DFT results

Calculations on ordered Ta0.75Nb0.25W (space group Pmmm) with PBEsol yield a formation energy of -0.07 eV per atom.